Task: estimate the PET-OMat-S (machine-learned potential) result for the (110) surface of Heusler LiAg2Sn (space group Fm-3m) (9.3 Å film).
Answer: surface energy 0.55 J/m2